{"compound": "Sr-substituted polar orthorhombic Hf0.5Zr0.5O2 with Sr on 3.12% of cation sites and 1.56% of the O sites vacant to compensate it", "system": "(111) film at -1% biaxial strain, one quasi-random Zr16Hf15SrO63 cell", "method": "r2SCAN+rVV10", "theoretical density [g/cm3]": 8.135, "effective polar-mode frequency [cm^-1]": 310}
{"compound": "amorphous Si3N4 with 4.3 NH2 and 4.3 NH per nm², carrying the product of Ru(tmm)(CO)3 → Ru(tmm)(CO)2* + CO", "system": "reaction Ru(tmm)(CO)2* + H2 → Ru(tmm)(CO)2(H2) (which leaves the surface), 1.16 nm² cell", "method": "r2SCAN+rVV10", "remark": "not checked against measurements; its edge-sharing tetrahedra may be unusually reactive; one patch of a glass that a learned potential made; the slab has a lower form", "E(adsorbed products) − E(separated reactants) [eV]": 0.15, "reaction energy including product desorption, relative to the separated reactants [eV]": 0.85, "product desorption energy [eV]": 0.70}
{"compound": "reaction ReO3(OH)(g) → ReO3(g) + OH(g)", "method": "CCSD(T)//ωB97X-D3(BJ)", "remark": "not checked against measurements; some of this molecule's thresholds have a large triples correction", "bond dissociation energy (BDE) at 0 K [eV]": 4.55}
{"compound": "reaction AlH(dmap)* → AlH* + dmap* on Cu(111)", "system": "dmap: 1-dimethylamino-2-propoxide", "method": "rev-vdW-DF2", "remark": "this method missed its lab check; the saddle has no imaginary mode on a rigid slab; DFT didn't follow the whole path", "intrinsic activation energy of the surface step, from the adsorbed reactant [eV]": 1.73}
{"compound": "amorphous Ga-Zn mixed oxide with a molar Ga-to-Zn ratio of 1:5", "system": "Zn atom (bonded to 5 O; 3.87 Å from the defect) at an O vacancy (charge +2; the missing O was bonded to 1 Ga and 2 Zn; nearest metals Zn at 2.3 Å, Zn at 2.6 Å, Zn at 2.7 Å, Zn at 2.7 Å and Ga at 3.1 Å)", "method": "HSE06 on r2SCAN geometries", "remark": "such values missed their lab check; a learned potential made the glass; includes a lasting rearrangement of the glass", "C_Q(⁶⁷Zn) [MHz]": 16.0}
{"compound": "cubic Laves phase Cr2Ti", "method": "HSE", "remark": "not checked against measurements; this method has a lower state, which isn't used", "A_FS (sum of spin-up and spin-down) [Å⁻²]": 22.6, "average Fermi velocity [×10⁵ m/s]": 6.14, "N(E_F) [states/(eV atom)]": 0.318}
{"compound": "V_O with 2 added F near the a-SiO2/a-InGaZnO4 interface", "system": "0.8 Å into the amorphous InGaZnO4 from interface 1", "method": "HISS", "remark": "one site in one model; shallow levels aren't counted; includes a wider rearrangement of the stack", "stable charge state at the VBM of amorphous InGaZnO4 [e]": 2, "charge state of lowest formation energy at the conduction band minimum of amorphous InGaZnO4 [e]": 0.00}
{"compound": "CoSi2", "system": "open step along [11-2] on the (111) surface, fluorite structure, unreconstructed, terrace ending in a whole Si-Co-Si layer, one layer high, from the vicinal (153) surface with terraces 5.6 Å wide, lowest-energy edge termination in PBEsol at midway chemical potentials, whose least coordinated atom is Si with 5 neighbours, with 1 more Si atom per period than the crystal and its terraces would have", "method": "LDA on rescaled PBEsol geometries", "remark": "such dipoles came out smaller than the few measured ones", "step-induced dipole moment μ per edge repeat (μ > 0 lowers the work function) [D]": 0.248}
{"compound": "Mo(110), with half a layer of O in threefold hollows (2×1)", "system": "C atom (in C3H7Cl2Si; bonded to 2 H, C and Si) of reacted Si(nPr)Cl3 (split into C3H7Cl2Si (on O) and Cl (on Mo)), coverage 0.89 per nm²", "method": "r2SCAN ΔSCF on r2SCAN+rVV10 geometries", "remark": "not checked against measurements; other products may be lower", "core-level C 1s binding-energy shift (relative to C bonded to 2 H, C and Si in gaseous Si(nPr)Cl3, after adding the adsorbate-free surface's work function) [eV]": -1.04, "initial-state part of the C 1s shift (relative to C bonded to 2 H, C and Si in gaseous Si(nPr)Cl3, after adding the adsorbate-free surface's work function) [eV]": 0.47, "final-state (screening) part of the C 1s shift (relative to C bonded to 2 H, C and Si in gaseous Si(nPr)Cl3, after adding the adsorbate-free surface's work function) [eV]": -1.51}
{"compound": "gas-phase dissociative electron attachment e⁻ + GaBr3(NCMe) → GaBr2(NCMe)⁻ (as loosely held pieces) + Br", "system": "NCMe: acetonitrile", "method": "ωB97M-V//ωB97X-D3(BJ)", "remark": "not checked against measurements", "thermochemical threshold E_th(0 K) [eV]": 0.54}
{"compound": "CH3NC(CH3)NCH2 adsorbed on Sc/Si-terminated ScSi(010) (axes c < a < b)", "method": "RPBE//rev-vdW-DF2", "remark": "the same calculation in rev-vdW-DF2 missed its lab check on binding energies; the program warned about an electronic state", "harmonic free energy of adsorption at 10 Pa and 200 °C [eV]": -0.75, "harmonic free energy of adsorption at 10 Pa and 300 °C [eV]": -0.46, "harmonic free energy of adsorption at 10 Pa and 400 °C [eV]": -0.16}
{"compound": "metathesis reaction Co(CH2CHCH2)(CO)3(g) + SiH3N(CH3)2(g) → Co(N(CH3)2)(CO)3(g) + SiH3CH2CHCH2(g)", "method": "ωB97X-D3(BJ)", "ΔS‡ for the triplet channel referenced to the isolated reactants (T = 298 K, p = 1 bar) [J/(mol K)]": -163.9, "ZPE correction to ΔH‡ (triplet surface, relative to separated reactants) [kJ mol⁻¹]": -6.9}
{"compound": "RuAl(110) (clean surface)", "system": "C atom (bonded to O and 2 C, and to Ru of the surface) of intact adsorbed acetone, coverage 1.00 per nm²", "method": "r2SCAN ΔSCF on r2SCAN+rVV10 geometries", "remark": "its lab check passed, but had no case like this", "Fermi-referenced C 1s XPS binding energy calibrated to a single measured peak [eV]": 285.35}
{"compound": "NiAl", "space_group": "Pm-3m", "system": "interstitial S, under 1 bar of S2, if no compound forms", "method": "r2SCAN+rVV10 on rescaled r2SCAN geometries", "remark": "not checked against measurements", "log10 of the sulfur solubility (atoms per host atom) at 100 °C": -51.9, "log10 of the sulfur solubility (atoms per host atom) at 400 °C": -30.5, "log10 of the sulfur solubility (atoms per host atom) at 800 °C": -20.6}
{"compound": "reaction SiOF(g) + e⁻ → SiF(g) + O⁻(g)", "method": "B2GP-PLYP-D3(BJ)//ωB97X-D3(BJ)", "remark": "not checked against measurements", "thermochemical threshold E_th(0 K) [eV]": 4.27}
{"compound": "HN(CH3)2 on Ru(10-11)", "method": "optB88-vdW//rev-vdW-DF2", "remark": "the same calculation in rev-vdW-DF2 missed its lab check on binding energies", "harmonic free energy of adsorption at 10 Pa and 200 °C [eV]": -0.26, "harmonic free energy of adsorption at 10 Pa and 300 °C [eV]": -0.01, "harmonic free energy of adsorption at 10 Pa and 400 °C [eV]": 0.23}